1. CdHgSe2 [P3m1]: HSE06 calculated bandgap energy 0.6 eV
2. AlO$_6$SbSr$_2$ [Fm-3m, cubic], at 5 GPa: HSE06@PBE calculated bandgap energy 4.0 eV
3. tantalum vanadium oxide TaVO$_5$ [Pnma, orthorhombic], -1.2% biaxial strain in the (001) plane: HSE06 calculated bandgap energy 3.5 eV
4. Na3As [Fm-3m]: GW (G0W0@PBE) calculated bandgap energy 0.7 eV
5. N$_4$Si$_2$Zr [P2$_1$/m, monoclinic]: HSE06@PBE calculated bandgap energy 3.3 eV
6. cesium gold copper oxide Cs$_2$AuCuO$_2$ [C2/m, monoclinic]: B3LYP calculated bandgap energy 2.6 eV
7. C$_2$GePb [P-4m2, tetragonal], +2% uniaxial strain along [110]: PBEsol calculated bandgap energy 0.3 eV
8. GeSc$_2$Se$_2$Te$_2$ [I-4m2, tetragonal], -1% biaxial strain in the (001) plane: PBE calculated bandgap energy 0.3 eV
9. potassium carbide KC [Immm, orthorhombic]: B3LYP calculated bandgap energy 5.0 eV
10. lithium iron palladium oxide Li$_3$Fe$_3$PdO$_8$ [R-3m, rhombohedral], +0.8% biaxial strain in the (0001) plane: r2SCAN calculated bandgap energy 0.7 eV
11. WMo2ReS8 [Pmm2], +3% [100] uniaxial strain: r²SCAN+rVV10 calculated bandgap energy 0.0 eV
12. zinc tin nitride ZnSnN$_2$ [R-3m, rhombohedral], on the lattice of ZnGeN2: HSE06@PBE calculated bandgap energy 2.8 eV
13. VCr5Co4 [P4/mmm]: revPBE calculated bandgap energy 0.0 eV
14. tantalum selenide TaSe$_2$ [P6$_3$/mmc, hexagonal], on the lattice of TaS2: r²SCAN+rVV10 calculated bandgap energy 0.0 eV; vs measured: unstrained TaSe2 (phase not stated): band gap = 0 eV (a metal, no gap)
15. cubic O$_3$SrTi, -1% uniaxial strain along [001]: LDA calculated bandgap energy 1.8 eV; vs measured: unstrained O3SrTi (Pm-3m): band gap = 3.2 eV (bulk)
16. Mo-Ru compound MoRu$_3$ [P-6m2, hexagonal]: PBE calculated bandgap energy 0.0 eV